[r2SCAN] Ba3Ca12Mg (P4/mmm): shear modulus = 6.2 GPa, Young's modulus = 16.3 GPa, Poisson ratio = 0.32, density = 2.10 g/cm³, hydrostatic bulk modulus = 14.7 GPa, universal anisotropy index = 9.4
[r2SCAN] Ti3Cu4Ge2 (P-62m): shear modulus = 77.9 GPa, Young's modulus = 200 GPa, Poisson ratio = 0.28, density = 7.16 g/cm³, hydrostatic bulk modulus = 152 GPa, universal anisotropy index = 0.33
[r2SCAN] MnPt6Al (P4/mmm): shear modulus = 86.5 GPa, Young's modulus = 231 GPa, Poisson ratio = 0.34, density = 17.5 g/cm³, hydrostatic bulk modulus = 236 GPa, universal anisotropy index = 0.39
[r2SCAN+rVV10] ordered LaTe0.75S0.25 (R-3m): shear modulus = 29.1 GPa, Young's modulus = 75.9 GPa, Poisson ratio = 0.31, density = 6.40 g/cm³, hydrostatic bulk modulus = 65.0 GPa, universal anisotropy index = 4.0